| formula | space group | case | functional | result |
|---|---|---|---|---|
| PrScPt | I4/mmm | no spin | r2SCAN meta-GGA | formation energy -0.95 eV per atom |
| protonated magnesium-substituted AlPO4 with the CHA topology | - | - | r2SCAN-D4 geometry with tabulated atomic radii | largest sphere that passes 3.4 Å |
| Co1 Ge1 Zr1 | No. 62 | - | r2SCAN meta-GGA | volume 15.6 Å³ per atom |
| C6 Ca2 Ga1 Ir1(0001) surface | No. 187 | - | r2SCAN meta-GGA | surface energy 0.38 J/m² |